Compound	Symmetry	Functional	Lowest optical phonon at the zone centre (negative if imaginary) [cm⁻¹]
Co3FePd3	No. 160	MACE-MPA-0 (machine-learned potential)	52.54